unpassivated diamond (100) 2×1 with symmetric dimers, B atom (in BCl2; bonded to 2 Cl, and to C of the surface) of reacted BCl3 (split into BCl2 (on C) and Cl (on C)), areal coverage of 0.99 per square nanometer; r2SCAN ΔSCF on r2SCAN+rVV10 geometries (remark: not checked against measurements; other products may be lower); initial-state contribution to the B 1s core-level shift relative to B bonded to 3 Cl in gas-phase BCl3 -0.57 eV